At the r2SCAN+rVV10 level, Ba3Mn2As2Te2 (Pnma) shows a maximum atomic magnetic moment μ_max of 4.07 μB, a spontaneous magnetization of 0.00 T and a min(E_non-FM) − E_FM of -192 meV per magnetic atom.

According to r2SCAN+U, NiFeHTeO6 (Pc) has a maximum atomic magnetic moment μ_max of 3.99 μB, a spontaneous magnetization of 0.35 T and a min(E_non-FM) − E_FM of -37 meV per magnetic atom.

According to r2SCAN+rVV10, Cr2SnTe5 (P2_1/m) has a maximum atomic magnetic moment μ_max of 3.28 μB, a spontaneous magnetization of 0.00 T, an abs((N_↑ − N_↓)/(N_↑ + N_↓)) at E_F of 0.00 % and a min(E_non-FM) − E_FM of -4 meV per magnetic atom.

At the r2SCAN+U level, CdMnO3 (Pnma) (remark: the magnetic order is undecided) shows a maximum atomic magnetic moment μ_max of 2.71 μB, a spontaneous magnetization of 0.68 T and a min(E_non-FM) − E_FM of 1 meV per magnetic atom.